Calculated properties

When gaseous FeF2(CO)4 (name: tetracarbonyldifluoroiron) is calculated with ωB97M-V//ωB97X-D3(BJ), the Fe 3d character of the excess-electron orbital in the rearranged anion is 67 %, the C 2p character of the excess-electron orbital in the rearranged anion is 10 %, the C 2s character of the excess-electron orbital in the rearranged anion is 9 %, the F 2p character of the excess-electron orbital in the rearranged anion is 6 %, the O 2p character of the excess-electron orbital in the rearranged anion is 4 % and the square root of the mean-square radius of the rearranged anion's excess-electron orbital is 1.3 Å.